DFT results

We ran r²SCAN+rVV10 on C30H26Co3O16 [P-1] and found that its exfoliation energy normalised by in-plane area is 14.8 meV/Å^2, its layer exfoliation energy (ΔE_exf) is 13 meV atom⁻¹, its monolayer ionization energy is 3.73 eV and its monolayer electron affinity χ is 2.53 eV.
When Sc2Se3 [P-3m1] is calculated with r²SCAN+rVV10, the exfoliation energy normalised by in-plane area is 15.8 meV/Å^2, the layer exfoliation energy (ΔE_exf) is 41 meV atom⁻¹, the exfoliation energy E_exf referenced to a more stable stacking sequence is 17.7 meV/Å^2 and the monolayer ionization energy is 6.68 eV.
When Ti2SeS3 [R-3m] is calculated with r²SCAN+rVV10, the exfoliation energy normalised by in-plane area is 18.4 meV/Å^2, the layer exfoliation energy (ΔE_exf) is 63 meV atom⁻¹, the exfoliation energy E_exf referenced to a more stable stacking sequence is 21.2 meV/Å^2, the monolayer work function is 5.80 eV and the vertical distance between the top and bottom atoms of a layer is 3.18 Å.
We ran r²SCAN+rVV10 on La2PbI8 [C2/m] and found that its exfoliation energy normalised by in-plane area is 11.4 meV/Å^2, its layer exfoliation energy (ΔE_exf) is 66 meV atom⁻¹ and its monolayer ionization energy is 6.15 eV.
We ran r²SCAN+rVV10 on La2BC [C2/m] and found that its exfoliation energy normalised by in-plane area is 65.9 meV/Å^2, its layer exfoliation energy (ΔE_exf) is 224 meV atom⁻¹, its density of states D(EF) of the free-standing layer is 0.67 per eV per atom, its monolayer work function is 3.16 eV and its net magnetic moment of the monolayer is 0.18 μB per formula unit.
We ran r²SCAN+rVV10 on La2PbBr2 [P-3m1] and found that its exfoliation energy normalised by in-plane area is 13.7 meV/Å^2, its layer exfoliation energy (ΔE_exf) is 50 meV atom⁻¹ and its monolayer ionization energy is 4.23 eV.
When HgUO8Te2 [C2/m] is calculated with r²SCAN+rVV10, the exfoliation energy normalised by in-plane area is 42.7 meV/Å^2, the layer exfoliation energy (ΔE_exf) is 115 meV atom⁻¹ and the monolayer ionization energy is 5.72 eV.
We ran r²SCAN+rVV10 on Sn2ZrF8 [C2/m] and found that its exfoliation energy normalised by in-plane area is 12.5 meV/Å^2, its layer exfoliation energy (ΔE_exf) is 40 meV atom⁻¹ and its monolayer ionization energy is 6.70 eV.
We ran r²SCAN+rVV10 on NiNbTe5 [Cmcm] and found that its exfoliation energy normalised by in-plane area is 23.3 meV/Å^2, its layer exfoliation energy (ΔE_exf) is 93 meV atom⁻¹, its density of states D(EF) of the free-standing layer is 0.26 per eV per atom, its monolayer work function is 4.92 eV and its vertical distance between the top and bottom atoms of a layer is 4.45 Å.
We ran r²SCAN+rVV10 on La2GeI2 [R-3m] and found that its exfoliation energy normalised by in-plane area is 12.8 meV/Å^2, its layer exfoliation energy (ΔE_exf) is 44 meV atom⁻¹ and its monolayer ionization energy is 5.07 eV.
We ran r²SCAN+rVV10 on OsAg2Br6 [R-3] and found that its exfoliation energy normalised by in-plane area is 15.9 meV/Å^2, its layer exfoliation energy (ΔE_exf) is 72 meV atom⁻¹ and its monolayer ionization energy is 6.14 eV.
When SnSbSe3 [P2_1/m] is calculated with r²SCAN+rVV10, the exfoliation energy normalised by in-plane area is 20.6 meV/Å^2, the layer exfoliation energy (ΔE_exf) is 57 meV atom⁻¹, the exfoliation energy E_exf referenced to a more stable stacking sequence is 21.1 meV/Å^2, the density of states D(EF) of the free-standing layer is 0.47 per eV per atom and the monolayer work function is 5.22 eV.